Simulation summary

monoclinic Ga₅CuPd₆ (001) in P2/m, 12.3 Å film by DFT-PBEsol -> work function φ 4.8 eV
ScZrPtPd, (110) film, about 9 Å thick by DFT-r2SCAN -> work function φ 3.7 eV
Mg4CuGa in C2/c, (001) surface, 4.8 Å film by DFT-HSE06 -> work function φ 3.5 eV
trigonal Rh₃Y₂Mg (101̄0) in P3̄m1, 8.1 Å film by DFT-r2SCAN -> work function φ 3.4 eV
monoclinic Ag₂Au₅ (001) in C2/c, 7.5 Å film by r2SCAN+SOC -> work function φ 4.7 eV
Zr2Sn3S3Se7 in Cm, sheet, 1 layer by DFT (LDA) (remark: doubtful) -> work function φ 6.2 eV
monoclinic Sc₅YP₆ (010) in C2/m, 5.6 Å film by vdW-DF -> work function φ 4.0 eV
Pt3Si in C2/m, (010) surface, 7.8 Å film by DFT-r2SCAN -> work function φ 5.1 eV
cubic BiPtSe (001) in P2₁3, 9.7 Å film by DFT-PBEsol -> work function φ 4.4 eV
V4Ru4Ni5 in I4/m, (100) surface, 9.2 Å film by DFT-HSE06 -> work function φ 4.3 eV
USbS in P4/nmm, (100) surface, 8.0 Å film by DFT-PBEsol -> work function φ 4.0 eV
monoclinic Ag₃Au₂Pd₂ (110) in C2/m, 7.3 Å film by DFT-r2SCAN -> work function φ 4.8 eV
monoclinic Sn₂NbS₆ in C2/m, 2D sheet, 2 layers by HSE06+D3(BJ) (remark: doubtful) -> work function φ 5.8 eV
trigonal Al₃Ru₆TaTi₂ (101̄0) in P3̄m1, 3.7 Å film by DFT-HSE06 -> work function φ 4.3 eV
tetragonal PdCo₃Fe₄ (100) in I4/mmm, 9.6 Å film by DFT-PBEsol -> work function φ 4.8 eV
monoclinic NbK₂Cl₂Br₄ (001) in C2/m, 11.8 Å film by DFT (LDA) (remark: doubtful) -> work function φ 4.5 eV
tetragonal AgPt₅ (110) in P4/mmm, 3.9 Å film by MS-PBEl -> work function φ 5.5 eV
hexagonal AlAu₂Hf (101̄0) in P6₃/mmc, 7.6 Å film by DFT-HSE06 -> work function φ 4.3 eV
MgLaAu2Zn2 in P-3m1, (10-10) surface, 3.9 Å film by AM05 -> work function φ 3.7 eV
Ti3TaSn2 in P-3m1, (10-10) surface, 12.1 Å film by DFT-HSE06 -> work function φ 4.2 eV
hexagonal InAuHf (112̄0) in P6̄m2, 11.7 Å film by DFT-PBEsol -> work function φ 4.5 eV
Zn₂AgPd₈, film with its surfaces parallel to the (010) planes, about 10 Å thick (on the ordered crystal's own axes), with Au for the outermost Pd by vdW-DF-cx -> work function φ 5.0 eV
orthorhombic InAu₅Pd₆ (001) in Immm, 12.5 Å film by r2SCAN+SOC -> work function φ 5.2 eV
rhombohedral Sn₄Ni₂Pt (0001) in R3̄m, 8.9 Å film by DFT-r2SCAN -> work function φ 3.9 eV